Simulation summary

| formula | space group | case | functional | remark | mean electron effective mass [m_e] | measured |
|---|---|---|---|---|---|---|
| MgGe2TiO5 | P3m1 | - | r2SCAN+rVV10 | doubtful | 1.54 | - |
| Li2TaNbO6 | P4/m | - | mBJ | - | 0.60 | - |
| Mg2ZnCdO4 | P-4m2 | -1% uniaxial strain along [110] | RPBE | - | 0.25 | - |
| ordered WS0.5Se1.5 | - | two-dimensional crystal | GFN1-xTB (tight binding) | - | 0.46 | - |
| ScCu3Se3 | R-3 | - | r2SCAN meta-GGA | - | 1.04 | - |
| GeSiN2O | Cc | -1.5% biaxial strain in the (001) plane | DFT-LDA | - | 0.48 | - |
| TiCl4 | P2/c | - | GLLB-SC | doubtful | 4.37 | - |
| HfZrO4 | P-4m2 | +2% uniaxial strain along [110] | DFT (PBEsol) | - | 0.82 | - |
| MgZnGa4O8 | F-43m | -1.2% biaxial strain in the (110) plane | DFT (PBE) | - | 0.25 | - |
| 6H-SiC | - | -1.2% biaxial strain in the (11-20) plane | DFT (PBEsol) | - | 0.44 | unstrained SiC (6H, P63mc): electron mass = 0.61 m_e |
| Sr2AlTaO6 | C2/m | - | DFT (PBEsol) | - | 0.77 | - |
| ordered Sn0.5Ge0.5O2 | Pnc2 | - | SCAN | - | 0.20 | - |